Computed values

MnFePtCo5 in Pmmm (+2% uniaxial strain along [010]) was studied in SCAN, where its density of states within about 0.2 eV of the Fermi energy equals 0.567 states/eV per atom, its spin polarization near the Fermi level equals -47.57 % and its largest on-site spin moment equals 3.647 μ_B.